tetragonal Ca$_{2}$Sc$_{2}$Bi$_{2}$As [I4/mmm] by r2SCAN+rVV10 => field gradient Vzz (As) 7.78 ×10²¹ V/m², field gradient's asymmetry (As) 0.00, quadrupole coupling size (As) 58.5 MHz, highest NQR line (As) 29.3 MHz
Cs2KInSb2 [Ibam] by r2SCAN+rVV10 => field gradient Vzz (Cs) -6.95 ×10²¹ V/m², field gradient's asymmetry (Cs) 0.37, quadrupole coupling size (Cs) 0.576 MHz, highest NQR line (Cs) 0.122 MHz, field gradient Vzz (K) 2.25 ×10²¹ V/m², field gradient's asymmetry (K) 0.80